First-principles data

We ran r2SCAN+rVV10 on the reaction SiF4(g) → SiF3* + F* (dissociative adsorption) at neighbouring atoms of two dimers in one row (bare Si and bare Si) on otherwise hydrogen-covered silicon (001)-(2×1) surface (2.36 nm² cell) and found that its ΔE_ZPE of the intrinsic activation barrier (adsorbed state → TS) is -0.03 eV, its zero-point vibrational energy (ZPVE) correction to the TS energy, relative to the separated reactants is -0.02 eV, its ZPE correction to the adsorption energy of the unreacted adsorbed state is 0.01 eV and its zero-point vibrational energy (ZPVE) correction to the reaction energy of the product relative to the separated reactants is 0.02 eV.
We ran r2SCAN+rVV10 on the etch step (*Ge)GeH2F → *GeH + GeHF(g) (GeHF leaving) on Ge(111), with one H on each top Ge atom (1.25 nm² cell) and found that its ΔZPE‡ is -0.08 eV and its zero-point energy correction to ΔE_rxn, products separated is -0.10 eV.
We ran r2SCAN+rVV10 on the reaction O-H* + O-GeF3* → (O)2GeF2* + HF (later ligand exchange; following O-H* + GeF4 → O-GeF3* + HF; the grafted Ge is bonded to one O and one OH of the surface) on amorphous SiO₂ with 4.1×10¹⁴ OH/cm² (1.45 nm² cell) (remark: one patch of a glass that a learned potential made) and found that its zero-point vibrational energy correction to the barrier height is -0.10 eV and its zero-point vibrational energy (ZPVE) correction to the reaction energy for forming the separated products is -0.10 eV.